Simulation summary

1. initially bare Si(100), with buckled dimers (p(2×2)), then modified (added Cl: 8.5 per nm²), recoil ejection of SiCl3 from the surface, kick along the outward normal to the group SiCl3 as a whole, which has 1 Si-Si bond to the surface and whose Si lies 1.35 Å below the highest atom, 1.18 nm² cell at 0 K: r2SCAN (remark: Bader's method divides the host's own bonds unreliably) Bader charge of the kicked Si (before the kick) 2.02 e, mean Bader charge of the Si bonded to it (before the kick) 0.14 e